{"formula": "sigma-9 (114)[1-10] symmetric tilt grain boundary in bcc Mo containing Rh", "case": "one impurity atom per 0.84 nm²", "xc": "DFT-PBEsol", "remark": "the same calculation in r2SCAN missed its lab check", "lowest segregation energy, referenced to a substitutional site in bulk Mo (negative values favour segregation) [eV]": -1.27}